Task: estimate the DFT (r2SCAN) result for the (110) surface of K2MnH6 (Fm-3m) (11.4 Å film).
Answer: magnetic moment per atom 0.33 μB/atom

Q: What does r²SCAN+rVV10 give for cubic Ir3Cr (Pm-3m)?
A: The magnetic moment per atom is 0.34 μB/atom.